Calculated properties

4H-SiC [No. 186], vacancy on the Si sublattice adjacent to Cl incorporated on the C sublattice (V_Si–Cl_C), 4H polytype, charge +1, spin 1, on the hexagonal site of Si and the quasi-cubic site of C, about Cs symmetry, nucleus: Si with 4 C at 1.83 to 1.91 Å, 1.83 Å from the atom with the most spin, mean of 4 alike by HSE06 => site spin magnetisation (Voronoi-cell integration) 0.010 electrons, s-orbital spin population in the atom's PAW sphere -0.003 electrons, p-orbital spin population in the atom's PAW sphere -0.005 electrons, atomic d spin population ρd (PAW sphere) 0.009 electrons
m-HfO2, N incorporated on the O sublattice adjacent to Al incorporated on the Hf sublattice (N_O–Al_Hf), charge +1, spin 1/2, on the O site with 3 Hf at a mean 2.08 Å, about C1 symmetry, nucleus: Hf with 7 O at 2.03 to 2.27 Å, 4.38 Å from the atom with the most spin by r²SCAN on HSE06 geometries (remark: this charge is never the stable one) => site spin magnetisation (Voronoi-cell integration) 0.003 electrons
Si, Cr in an interstitial position adjacent to substitutional Ge (Cr_i–Ge_Si), charge +1, spin 5/2, about C2v symmetry, nucleus: Si with 4 Si at 2.35 to 2.42 Å and 1 Cr at 2.74 Å, 2.74 Å from the atom with the most spin by r²SCAN on HSE06 geometries => site spin magnetisation (Voronoi-cell integration) 0.061 electrons
α-quartz SiO2, P incorporated on the Si sublattice adjacent to Mg incorporated on the Si sublattice (P_Si–Mg_Si), charge 0, spin 1/2, about C1 symmetry, nucleus: P with 4 O at 1.48 to 1.55 Å, part of the defect, 4.16 Å from the atom with the most spin by PBEsol on HSE06 geometries (remark: HSE06, which gave the structure, may spread the hole too far) => site spin magnetisation (Voronoi-cell integration) 0.000 electrons
β-Si3N4, C incorporated on the N sublattice adjacent to C incorporated on the N sublattice (C_N–C_N), charge -1, spin 1/2, on the N site with 3 Si at a mean 1.73 Å and the N site with 3 Si at a mean 1.73 Å, about C3h symmetry, nucleus: Si with 4 N at 1.73 Å, 3.88 Å from the atom with the most spin, mean of 3 alike by r²SCAN on HSE06 geometries (remark: this charge is never the stable one) => site spin magnetisation (Voronoi-cell integration) 0.000 electrons